Calculated properties

compound; functional; remark; ΔE_r (each adsorbed species calculated separately) [eV]
SiHI3* → SiHI2* + I* on the Si-terminated Mo3Si(110) surface; RPBE//rev-vdW-DF2; not checked against measurements; -0.58